| Crystal | System | Functional | Remark | Result |
|---|---|---|---|---|
| an O vacancy near the interface of Al2O3 on Al0.25Ga0.75N(0001) | 3.6 Å into the amorphous Al2O3 from interface 1, the Ga face, (0001), of Al0.25Ga0.75N against Al2O3, at a site bonded to 3 Al | DFT-HSE06 | one site in one model; a metastable level; includes a wider rearrangement of the stack; not converged with the cell's size; this method missed its lab check; includes rebonding | vertical level above valence band of Al0.25Ga0.75N (charge 0 to +1) 1.25 eV; relaxation energy after the vertical transition (charge 0 to +1) 1.77 eV; mass-weighted displacement ΔQ between the charge states (+1/0) 11.4 amu^½ Å |
| Ga dangling bond back-bonded to three N atoms near the interface of Si3N4 on the polar faces of Al0.25Ga0.75N | within Al0.25Ga0.75N at 0.6 Å from interface 1, formed by Si3N4 and the metal-polar (0001) surface of Al0.25Ga0.75N | DFT-HSE06 | one site in one model; a metastable level; the defect moves or rebonds away from this site; this method failed its lab check on Si and SiC; includes rebonding | vertical level above valence band of Al0.25Ga0.75N (charge 0 to -1) 4.16 eV; mass-weighted displacement ΔQ between the charge states (0/-1) 6.3 amu^½ Å |